DFT results

[r²SCAN] Hf2Au3 [I4/mmm], (110) surface, 4.9 Å film: workfunction = 4.33 eV
[PBEsol] Zr2NbAg intermetallic, (110) film, about 7 Å thick, with Li for the outermost Ag: workfunction = 4.12 eV
[v2-sregTM] zirconium molybdenum telluride ZrMoTe4 [Cm], sheet, 1 layer: workfunction = 5.32 eV
[HISS] Mg4Ag5Bi intermetallic [P4/mmm], (110) facet, 7.1 Å film: workfunction = 4.00 eV
[PBEsol] L12 CrPt3 [Pm-3m], (311) surface, 5.8 Å film: workfunction = 5.06 eV
[r²SCAN+SOC] BaAuAl2Ge [I4mm], (100) surface, 6.6 Å film: workfunction = 3.49 eV
[HSE06] (001)-oriented lanthanum monoxide surface [I-43m], 11.1 Å film: workfunction = 2.35 eV
[N12] hafnium selenide Hf3Se2, neutral missing hafnium atom (8-fold site) in a sheet, 20-atom cell (remark: doubtful): workfunction = 3.86 eV